First-principles data

Compound, Symmetry, Case, Functional, Remark, Result
orthorhombic ScOCl, No. 59, "2D form, 2 layers", LDA, -, CBM effective mass 1.16 m₀
hexagonal Zr₄InC₂S, No. 187, -, PBEsol, -, density of states N(E) averaged over approximately EF ± 0.2 eV 0.256 states/eV per atom; G_Hill 102.7 GPa; VRH Young's modulus 250.0 GPa; elastic stiffness c11 285.8 GPa; elastic stiffness c12 70.60 GPa; elastic stiffness c13 86.95 GPa
monoclinic Sn₂GeSi(010) surface, No. 11, "6.4 Å film, hydrogen-capped", PBEsol, -, E_surf with the bulk solid and H₂ molecules as reference states 0.357 J m⁻²
monoclinic CaSb₂O₄, No. 12, "2D form, 1 layer", r2SCAN+rVV10, -, cleaving energy 0.31 J m⁻²
tetragonal Y-Ru-Cu compound Y₄RuCu₃, No. 123, -, BEEF-vdW, -, density of states N(E) averaged over approximately EF ± 0.2 eV 0.689 states/eV per atom
monoclinic strontium copper indium sulfide SrCuInS₃, No. 11, -, r2SCAN+D3(BJ)-ATM, -, V/N 21.4 Å³ per atom
Zr8Ga3Co, P422, -, PBEsol, -, density of states N(E) averaged over approximately EF ± 0.4 eV 1.224 states/eV per atom; G_Hill 23.54 GPa; VRH Young's modulus 66.19 GPa; highest Γ-point phonon frequency of the simulation cell 240.0 cm-1; Zr₂Co–Zr₂Ga mixing energy (I4/mcm endmembers as reference) 39.36 meV per atom; ν (Hill average) 0.406
tetragonal yttrium gold silicide Y₂AuSi₂(100) surface, No. 127, 13.6 Å film, PBEsol, -, electron work function 3.10 eV
Hg3Zn2Se2Te3, Cm, "(010) surface, 4.3 Å film", r2SCAN, -, surface energy 0.16 J m⁻²
rhombohedral calcium scandium zinc sulfide Ca₃Sc₃ZnS₈, No. 166, "P-for-S substitution (6-fold site), 1 in 16", r2SCAN+SOC, doubtful: it includes the strain energy of another functional's geometry, substitutional energy 1.26 eV
rhombohedral Co-Zn compound Co₃Zn(10-10) surface, No. 166, 5.1 Å film, HSEsol, doubtful: it includes the strain energy of another functional's geometry, surface energy 2.08 J m⁻²
trigonal Ge₂As₂Te₅, No. 164, "Pd-for-Ge substitution, 1 in 8", HSE06, -, calculated largest eigenvalue gap in the neighborhood of the Fermi level 0.275 eV; calculated gap between the highest occupied and lowest unoccupied levels 0.000 eV
Sc4Ni6SnGe3, Pm, -, BEEF-vdW, -, density of states N(E) averaged over approximately EF ± 0.4 eV 0.672 states/eV per atom; Sc₂Ni₃Sn₂–Sc₂Ni₃Ge₂ mixing energy (R3m endmembers as reference) 10.23 meV per atom
orthorhombic Ba₃Rh₃Cu₂IrSn₆, No. 22, -, PET-MAD-S 1.6 (machine-learned potential), -, ΔHf -0.52 eV atom⁻¹
rhombohedral magnesium iron phosphide Mg₂Fe₃P, No. 166, "Zn-for-Fe substitution, 1 in 12", LDA, not the ground state; doubtful: it includes the strain energy of another functional's geometry, substitutional energy 0.32 eV
U2Co2In, P4/mbm, "La substituting for U, 1 in 12", PET-MAD-S 1.6 (machine-learned potential), -, substitutional energy -0.77 eV